[PBEsol ΔSCF on r2SCAN+rVV10 geometries] amorphous Al₂O₃ with 7.2 OH groups/nm², C atom (in C16H41N4Ta; bonded to N and 3 C) of reacted Ta(NtBu)(NEt2)3 (turned into C16H41N4Ta (with H2 from the slab, on O)), surface coverage 0.45 nm⁻² (remark: its lab check passed, but had no case like this; one small patch, and a learned potential made the glass; the surface is metastable, as it has a lower form; other products may be lower): C 1s BE (vs. E_vac of the adsorbate-free surface, one-point calibration to experiment) = 290.85 eV
[r2SCAN ΔSCF on r2SCAN+rVV10 geometries] bare Ti(0001) surface, C atom (in C4MoO4; bonded to O and Mo, and to 3 Ti of the surface; one of 3 alike) of reacted Mo(CO)6 (split into C4MoO4 (on Ti), C (on Ti), O (on Ti) and CO (on Ti)), surface coverage 0.84 nm⁻² (remark: its lab check passed, but had no case like this; other products may be lower): EB(C 1s) (EF = 0, calibrated to one experimental line) = 283.93 eV